Calculated properties

CdI2-type nickel dioxide, -0.8% uniaxial strain along [1-100]; HSE06+D3 (remark: without LO-TO splitting); highest zone-center phonon: 714 cm-1
BaNaN (space group I4mm); GGA-PBEsol (remark: without LO-TO splitting); highest zone-center phonon: 331 cm-1
ScZr2Al6 (space group P6/mmm); AM05; theoretical band gap: 0.0 eV
Cu2HgBr3I (space group P1); HSE; formation energy: -0.6 eV/atom
ScGa2Cu3O6 (space group C2/m); PET-MAD-S 1.6 (machine-learned potential); volume: 12 Å³/atom
ordered K0.5Na0.5TlSi (space group P4mm); GGA-PBEsol; shear modulus (Hill average): 8.73 GPa; Young's modulus (Hill average): 23.67 GPa; elastic constant C11: 39.75 GPa; elastic constant C12: 32.90 GPa; elastic constant C13: 16.81 GPa; elastic constant C33: 38.25 GPa
CaPd2SiAs (space group I4mm); HSE; density of states within about 0.2 eV of the Fermi level: 0.351 states/eV per atom; shear modulus (Hill average): 33.95 GPa; Young's modulus (Hill average): 92.05 GPa; elastic constant C11: 161.7 GPa; elastic constant C12: 45.76 GPa; elastic constant C13: 100.0 GPa
CaCdC4N4S4 (space group C2); AK13 (remark: doubtful); hole mass (harmonic mean over directions): 5.433 m_e